[HSE06] CaCo2Sn2 (No. 139): DOS within ~0.2 eV of E_F = 0.251 states/eV per atom, isotropic shear modulus μ (Hill approximation) = 44.38 GPa, E_Hill = 113.6 GPa, elastic modulus C11 = 155.4 GPa, elastic modulus C12 = 41.96 GPa, elastic modulus C13 = 58.47 GPa
[AM05] La4Zn2Ga (No. 166) (remark: doubtful: it includes the strain energy of another functional's geometry): formation enthalpy = -0.2 eV/atom
[SevenNet-l3i5+D3(BJ) (machine-learned potential)] RbKH2I4 (No. 97), +1.5% uniaxial strain along [100]: average volume per atom = 35 Å³/atom
[vdW-DF2] Pb3Te4 (No. 12): formation enthalpy = -0.3 eV/atom
[PBEsol] FeCo9Pt2 (P3m1), +1% biaxial strain in the (11-20) plane: net magnetic moment μ = 1.5 μB per atom
[PBEsol] Rb2ZnF2I2 (No. 139) (remark: doubtful): directionally averaged hole effective mass (harmonic mean) = 1.006 m_0
[PBEsol] MgAlInS2Te2 (No. 5), on the lattice of CdAlInS2Te2: conduction-band effective mass = 0.23 m_0
[PET-OMAD-S (machine-learned potential)] Pd4Al3Ga3 (Pm), Pm order with 61% unlike pairs: isotropic shear modulus μ (Hill approximation) = 52.73 GPa, E_Hill = 138.7 GPa, energy relative to the P2/c ordering = 4.435 meV atom⁻¹, Poisson's ratio ν_H in the Hill approximation = 0.315, v_L (polycrystal) = 5.108 km s⁻¹, transverse acoustic velocity v_T in polycrystalline form = 2.653 km s⁻¹
[HSE06] Zn2Si (No. 225): formation enthalpy = 0.1 eV/atom
[BEEF-vdW] Ti2CrIr2NiAl2 (No. 115): DOS within ~0.2 eV of E_F = 0.550 states/eV per atom, spin polarisation in the vicinity of the Fermi level = -30.95 %, largest atomic spin magnetic moment = 1.586 μB
[PET-OMAD-S (machine-learned potential)] Nb3Ru (No. 63), +2% biaxial strain in the (001) plane: average volume per atom = 17 Å³/atom
[PBEsol+DMFT] Mo2Pt2Se5Te3 (No. 156): highest long-lived on-site d-electron moment in the paramagnetic (PM) phase = 1.379 μB, largest equal-time local magnetic moment of any d shell = 2.261 μB, effective mass enhancement = 1.958